First-principles data

1. NaCaBi (P6_3/mmc): DFT (r2SCAN) magnetic moment 0.0 μB/atom
2. CaY2SbPo2 (P-3m1): r2SCAN+rVV10 density 6.64 g/cm³, energy above competing phases -1 meV/atom, cohesive energy 4.55 eV/atom, states at Fermi level 0.27 per eV per atom